Computed values

NH$_{2}$NH adsorbate on Rh(211) precovered with acetylacetonate (acac) at an areal density of 1.7 nm⁻², 1.78 nm² cell, acac: acetylacetonate | rev-vdW-DF2 (remark: this method missed its lab check on clean surfaces) | ΔE$_{form}$ (ref. NH$_{3}$(g) and H$_{2}$(g)): 0.47 eV
individual cobalt adatom on a two-monolayer pseudomorphic tantalum film on Mo(110) | r2SCAN+rVV10 (remark: this method missed its lab check on metal adatoms; functionals disagree on its spin; the added element's arrangement is assumed) | atomic adsorption energy with respect to the isolated atom (negative means binding): -4.571 eV
monoclinic Ga$_{2}$O$_{3}$, Mg dopant on a Ga site adjacent to a Si dopant on a Ga site, charge 0, at a 6-fold site of Ga and a 4-fold site of Ga, C1 symmetry, local vibrational mode: the highest of 4, mainly a stretch of O-Si | r2SCAN | normalized kinetic energy distribution (KED) weight in the mode for a neighboring O atom 1.63 Å away from the defect's Si: 0.52 | fractional contribution of the defect's silicon atom to the kinetic energy of the mode: 0.39 | normalized kinetic energy distribution (KED) weight in the mode for a neighboring O atom 1.65 Å away from the defect's Si: 0.05
aqueous [RuO2(H2PO4)(OH)(H2O)], trigonal bipyramidal, singlet, ligand bound by 1 phosphoryl O, protonated at phosphoryl O ×2; ligand, in any protonation state: phosphate | ωB97M-V/SMD//B3LYP-D4 with no outer waters (remark: a closed shell was kept, though an open one is lower) | Ru charge in Knizia's intrinsic atomic orbital scheme: 1.83 e | IAO charge on the H$_{2}$PO$_{4}$ ligand: -0.56 e | mean IAO partial charge per oxo oxygen: -0.55 e | intrinsic atomic orbital (IAO) charge of the aqua ligand: 0.21 e | hydroxide ligand IAO charge: -0.39 e | partial charge on the most positive H atom from intrinsic atomic orbital analysis: 0.451 e
amorphous In-Zn oxide (In:Zn = 1:2), O atom (bonded to 2 In and 2 Zn at 2.06 to 2.13 Å), defect-free, quenched sample 6 | HSE06 on r2SCAN geometries (remark: such values missed their lab check; a learned potential made the glass) | NQCC C_Q for ¹⁷O: 1.92 MHz
monoclinic ZrO2 in P21/c, N on O's site next to Si on Zr's site, charge 0, spin 1/2, on the O site with 4 Zr at a mean 2.21 Å, about C1 symmetry, nucleus: N with 1 Si at 1.77 Å and 3 Zr at 2.42 to 2.86 Å, part of the defect and with the most spin | DD-PBE0 on HSE06 geometries (remark: this charge is never the stable one) | a$_{iso}$(¹⁴N): 23.9 MHz | dipolar hyperfine coupling T of ¹⁴N (A∥ = A$_{iso}$ + 2T): 35.6 MHz | e²Qq/h (¹⁴N): 4.83 MHz | local spin population from Voronoi analysis: 0.778 electrons
amorphous SiOCN with 11 at.% H (Si$_{40}$O$_{40}$N$_{18}$C$_{10}$H$_{14}$ model), reaction Si-N + HBr → Si-Br + H-N of one molecule with one Si-N bond, one typical 1.73 Å Si–N bond, bonded neighbours: 3 O and 1 N for the target Si, 3 Si for the outgoing N, whose back-bonds lie at 115° and 122° to the bond | r2SCAN+rVV10 (remark: this method missed its lab check on reaction energies; the glass is a bond-switching model) | reaction free energy ΔG (T = 25 °C, p = 1 bar for each gas): 1.20 eV | reaction free energy ΔG (T = 400 °C, p = 1 bar for each gas): 1.78 eV | reaction free energy ΔG (T = 900 °C, p = 1 bar for each gas): 2.54 eV
clean (001)-oriented monoclinic HfO$_{2}$ surface, C atom (bonded to 3 H and C; one of 2 alike) of intact adsorbed acetylacetone (enol), 0.95 nm⁻² coverage | r2SCAN ΔSCF on r2SCAN+rVV10 geometries (remark: not checked against measurements; the surface is metastable, as it has a lower form; at best metastable, as a reacted form is lower; a bond of the surface opens) | core-level shift of C 1s with respect to the C bonded to 3 H and C in gaseous acetylacetone, averaged over 2 such atoms: -0.96 eV | initial-state part of the C 1s shift (relative to C bonded to 3 H and C in gaseous Hacac, a mean over 2 such atoms): 0.14 eV | final-state (screening) part of the C 1s shift (relative to C bonded to 3 H and C in gaseous Hacac, a mean over 2 such atoms): -1.10 eV
wurtzite GaN in P63mc, P on N's site next to P on N's site, charge +1, spin 1/2, about Cs symmetry, nucleus: P with 4 Ga at 2.23 to 2.29 Å, part of the defect and with the most spin, mean of 2 alike | HSE06 (remark: this charge is never the stable one; the isotropic part lacks core polarization) | eigenvalue of A(³¹P) closest to zero: 31.6 MHz | median-magnitude eigenvalue of A(³¹P): 34.8 MHz | ³¹P principal hyperfine coupling constant (largest in magnitude): 393 MHz
aqueous cleavage of the Ge-Ge bond of Ge(OH)2-Ge on an edge of a ten-atom cage cut from germanium and capped with H, as on a (100) face (a cluster model of germanium) by HF2⁻, extra explicit waters: 3, etchant: 1 M, mechanism: associative | ωB97M-V/C-PCM//B3LYP-D4 (remark: this method missed its lab check) | relative Gibbs energy of the pre-reactive complex (25 °C, separated reactants as zero): 17.2 kJ/mol | ΔG at 25 °C from the separated reactants to the first transition state (Ge–F bond formation with hydrogen transfer): 57.2 kJ/mol | Gibbs free energy of the first intermediate (adduct) relative to the separated reactants at 25 °C: 24.5 kJ/mol | relative Gibbs free energy of transition state 2 at 25 °C (Ge–Ge bond cleavage and H transfer, separated reactants taken as zero): 85.6 kJ/mol | Gibbs free energy change at 25 °C from the separated reactants to the second intermediate, with the bond broken and a new group bonded to the central atom: 82.3 kJ/mol | ΔG(separated reactants → TS3) at 25 °C with 2 H transfers in TS3: 112.4 kJ/mol
4H-SiC in P6$_{3}$mc, no. 186, B dopant on a C site adjacent to a Si-site vacancy, hexagonal-site C plus hexagonal-site Si, spin moment 0 μB at q = +1, 1 μB at q = 0 | DD-r2SCAN (remark: one charge is never the lowest (negative U); the same atoms are lower as another defect; the spin is unsure; it has rearranged away from the named sites; such values missed their lab check) | luminescence band width at 0 K for capture of a hole by the defect with charge 0: 0.40 eV
amorphous In-Ga-Zn-O (In:Ga:Zn = 2:1:1), Ga atom (bonded to 5 O; to 4 O without the defect; 3.97 Å from the defect) at interstitial H (charge -1; as a hydroxyl; nearest metals In at 2.4 Å, Ga at 2.5 Å, In at 2.8 Å, In at 2.8 Å and In at 3.2 Å) | HSE06 on r2SCAN geometries (remark: such values missed their lab check; a learned potential made the glass; it may ionize in a larger cell; metals trap two of the electrons, and in HSE06 such forms are almost never as stable as charge +1; includes a lasting rearrangement of the glass) | C_Q (e²qQ/h) of ⁷¹Ga: -13.7 MHz